Simulation summary

crystal, space group, case, functional, result
orthorhombic Mg4BeZnS4Se2, Amm2, -, GGA-PBEsol, formation energy -1.04 eV atom⁻¹
trigonal LaSc2NO2(11-20) slab, P-3m1, 9.7 Å thick, MS0, WF 2.47 eV
orthorhombic Ga3AlBAs5, Imm2, -, r²SCAN, lattice constant a 3.861 Å; unit cell dimension b 3.871 Å; unit cell dimension c 27.91 Å
tetragonal YFe4As2(100) slab, P42/mnm, 10.7 Å thick, GGA-PBEsol, magnetic moment 0.66 μB per atom